First-principles data

formula & system & theory & remark & thermochemical threshold energy at 0 K [eV] \\
\hline
OH⁻ formation by electron attachment to gas-phase HOBr with loss of a neutral bromine atom & - & ωB97M-V//ωB97X-D3(BJ) & not checked against measurements & 0.32 \\
the gas-phase dissociative ionization e⁻ + SnH3(NMe2) → SnH2(NMe2) + H⁺ + 2 e⁻ & - & r2SCAN-D4//ωB97X-D3(BJ) & not checked against measurements & 16.39 \\
gas-phase dissociative ionization e⁻ + SeH(iPr) → SeH + iPr⁺ + 2 e⁻ & - & CCSD(T)//ωB97X-D3(BJ) & not checked against measurements & 10.00 \\
the gas-phase dissociative ionization e⁻ + Ir(cod) → Ir + cod⁺ + 2 e⁻ & cod: 1,5-cyclooctadiene & PBE0-D3(BJ)//ωB97X-D3(BJ) & not checked against measurements; includes a large, rough spin-orbit shift & 11.64 \\
the gas-phase dissociative ionization e⁻ + iPrNH2 → NHiPr + H⁺ + 2 e⁻ & parent molecule: isopropylamine & B2GP-PLYP-D3(BJ)//ωB97X-D3(BJ) & this method's mean absolute error is over its lab check's limit & 17.74 \\
gas-phase dissociative electron attachment e⁻ + SiH(NHMe) → SiH⁻ + NHMe & - & PBE0-D3(BJ)//ωB97X-D3(BJ) & not checked against measurements & 2.84 \\
reaction Ru(O$_{2}$CH)$_{2}$(g) + e⁻ → Ru(O$_{2}$CH)(g) + O$_{2}$CH⁻(g) & - & CCSD(T)//ωB97X-D3(BJ) & not checked against measurements & 1.15 \\
free-electron attachment to vapor-phase NHBr$_{2}$ releasing one bromine atom and leaving NHBr⁻ as a loosely bound adduct of its fragments & - & r2SCAN-D4//ωB97X-D3(BJ) & not checked against measurements & 0.03 \\
electron-attachment-induced fragmentation of vapor-phase RuCl3Br into RuCl2Br⁻ and neutral Cl & - & PBE0-D3(BJ)//ωB97X-D3(BJ) & not checked against measurements; a ground state's spin is unsure & -1.14 \\
the gas-phase dissociative ionization e⁻ + aniline → Ph⁺ + NH2 + 2 e⁻ & - & ωB97M-V//ωB97X-D3(BJ) & - & 12.56 \\
electron-induced heterolysis Hf(NCO)$_{4}$ → Hf(NCO)$_{3}$⁺ + NCO⁻ in the gas phase & - & PBE0-D3(BJ)//ωB97X-D3(BJ) & not checked against measurements & 9.24 \\
non-resonant production of the Os⁺/Br⁻ ion pair by electron impact on gaseous OsBr & - & PBE0-D3(BJ)//ωB97X-D3(BJ) & not checked against measurements; includes a large, rough spin-orbit shift & 8.11 \\
the gas-phase dissociative electron attachment e⁻ + GeHCl2 → GeHCl + Cl⁻ & - & B2GP-PLYP-D3(BJ)//ωB97X-D3(BJ) & not checked against measurements & -0.94 \\
gas-phase dissociative electron attachment e⁻ + HtBu-amd → (CH3)2CNHC(CH3)NC(CH3)3 + CH3⁻ & parent molecule: N,N'-di-tert-butylacetamidine & r2SCAN-D4//ωB97X-D3(BJ) & not checked against measurements & 3.21 \\
gas-phase dissociative ionization e⁻ + Ge(CH2tBu)Cl3 → GeCl3⁺ + CH2tBu + 2 e⁻ & - & PBE0-D3(BJ)//ωB97X-D3(BJ) & not checked against measurements & 11.69 \\
H⁺ fragment ion production via e⁻ + ZrH$_{2}$Cl → ZrHCl + H⁺ + 2e⁻ in the gas phase & - & B2GP-PLYP-D3(BJ)//ωB97X-D3(BJ) & not checked against measurements; a structure keeps a stray imaginary mode & 16.64 \\
the gas-phase ion-pair formation e⁻ + WF5(OH) → WF4(OH)⁺ + F⁻ + e⁻ & - & r2SCAN-D4//ωB97X-D3(BJ) & not checked against measurements & 10.07 \\
gas-phase DI channel e⁻ + SbOCl → 2e⁻ + SbO⁺ + Cl & - & B2GP-PLYP-D3(BJ)//ωB97X-D3(BJ) & not checked against measurements & 11.31 \\
gas-phase ion-pair formation e⁻ + Mo(NtBu)(NH2) → Mo(NH2)⁻ + NtBu⁺ (rearranged) + e⁻ & - & B2GP-PLYP-D3(BJ)//ωB97X-D3(BJ) & not checked against measurements & 10.51 \\
process e⁻ + Ga(SiCl$_{3}$)Cl$_{2}$ → GaCl$_{2}$⁻ + SiCl$_{3}$ (DEA, gas phase) & - & ωB97M-V//ωB97X-D3(BJ) & not checked against measurements & -0.25 \\
F⁺ fragment ion production via e⁻ + C$_{6}$F$_{12}$O → CF$_{3}$CF$_{2}$C(O)C(CF$_{3}$)$_{2}$ + F⁺ + 2e⁻ in the gas phase & parent molecule: perfluoro(2-methyl-3-pentanone) & B2GP-PLYP-D3(BJ)//ωB97X-D3(BJ) & this method's mean absolute error is over its lab check's limit & 21.74 \\
gas-phase dissociative ionization e⁻ + SiCl3(NEt2) → SiCl2(NEt2)⁺ + Cl + 2 e⁻ & - & ωB97M-V//ωB97X-D3(BJ) & not checked against measurements & 11.25 \\
IrF$_{2}$(NH$_{2}$)⁻ formation by electron attachment to gas-phase IrF$_{3}$(NH$_{2}$) with loss of a neutral fluorine atom & - & PBE0-D3(BJ)//ωB97X-D3(BJ) & not checked against measurements & 1.72 \\
IrH(CO)$_{2}$⁺ + CO + 2e⁻ channel in electron ionization of gas-phase IrH(CO)$_{3}$ & - & r2SCAN-D4//ωB97X-D3(BJ) & not checked against measurements & 10.51 \\